Computed values

Ta4Nb2C5 (space group C2/m), (110) surface, 4.5 Å film
functional: HSE06
computed band gap: 0.00 eV

MgCdZn4O6, (100) thin film, approximately 13 Å in thickness, {001}-oriented with respect to the parent tetragonal axes
functional: HSE06
computed smallest direct gap: 2.315 eV

IrCo5Ni4 (space group P3m1)
functional: WC
density of states within about 0.4 eV of the Fermi level: 1.192 states/eV per atom
spin polarisation near the Fermi level: -47.44 %
largest spin moment on one atom: 1.738 μB

Pb2MgCdSn2Se6 (space group C2)
functional: HSE06
mean distance from Cd to its 6 nearest neighbours: 2.930 Å
mean distance from Mg to its 6 nearest neighbours: 2.814 Å

GeP, As dopant on a P site in a sheet, substituted fraction x = 1/18
functional: TASK
remark: doubtful
ionization potential: 5.84 eV

CrMnAl (space group I4mm)
functional: HSE06
remark: doubtful: it includes the strain energy of another functional's geometry
formation energy: 0.73 eV per atom

Li4Fe3CoO8 (space group C2/m), neutral Li-on-Fe antisite (site 2 of 2), calculated in a cell of 32 atoms
functional: HSE06
remark: doubtful: the cells may be in different spin or electronic states, so their differences needn't come from the stated change
density of states within about 0.4 eV of the Fermi level: 0.003 states/eV per atom
net spin moment of the cell: 7 μB
largest spin moment on one atom: 1.331 μB

KICl2(11-20) slab (space group P63/mmc), thickness t = 10.0 Å
functional: PBEsol
electron affinity: 3.88 eV

BaLaCuS3 (space group P21/m)
functional: HSE12s
computed band gap: 1.80 eV

Ca5RhPd4(110) slab (space group P4/mmm), thickness t = 9.9 Å
functional: HSE06
density of states within about 0.2 eV of the Fermi level: 0.330 states/eV per atom

HfRhNi4 (space group F-43m), Pt substituting for Rh, 1 in 4
functional: r²SCAN
density of states within about 0.4 eV of the Fermi level: 1.157 states/eV per atom

Al6Te5Se, 2D sheet
functional: PET-MAD-S 1.6 (machine-learned potential)
energy of mixing from AlTe and AlSe as such sheets: 5.888 meV/atom

LaYAl2 (space group Fm-3m), Ni dopant on an Al site, substituted fraction x = 1/16
functional: HSE06
density of states within about 0.4 eV of the Fermi level: 0.400 states/eV per atom

Ti3FeIr2(110) slab (space group P4/mmm), thickness t = 6.2 Å
functional: PBEsol
surface energy: 2.54 J/m²

AlPSe3 (space group R3), 2D sheet, 4 layers thick
functional: r2SCAN+D3(BJ)
cleavage energy: 0.36 J/m²

Zr2PtS6 (space group P-3m1), neutral Pt-site vacancy, relative to the pure elements, supercell of 36 atoms
functional: MACE-MPA-0+D3(BJ) (machine-learned potential)
formation energy: 3.69 eV

RhSn2 (space group I4/mcm), Cd dopant on a Sn site, substituted fraction x = 1/16
functional: HSE06
density of states within about 0.4 eV of the Fermi level: 0.321 states/eV per atom

Ir3Zn2Ga(010) slab (space group Cmmm), thickness t = 6.4 Å
functional: OFR2
density of states within about 0.2 eV of the Fermi level: 0.742 states/eV per atom

CsRbBi2S4 (space group C2), (100) surface, 11.8 Å film
functional: r²SCAN
ionization potential: 5.10 eV

InGaO3 (space group Cmc21)
functional: r2SCAN+D3(BJ)
formation energy: -1.94 eV per atom

AlB2-type ScB2 (space group P6/mmm), vanadium dopant on a Sc site, substituted fraction x = 1/8
functional: r²SCAN
lattice constant a: 3.116 Å
lattice constant c: 3.463 Å
mean distance from the doped site to its 12 nearest neighbours: 2.448 Å
change in volume per atom: -3.394 %

CoNiCu2(11-20) slab (space group R3m), thickness t = 6.2 Å
functional: r²SCAN
work function: 4.40 eV

ZrOsFeSn (space group P-43m)
functional: PET-OMat-S (machine-learned potential)
formation energy: -0.22 eV per atom

ZnInGeN3 (space group P21), Si substituting for Ge, 1 in 6
functional: LDA
remark: doubtful: it includes the strain energy of another functional's geometry
substitution energy: -2.23 eV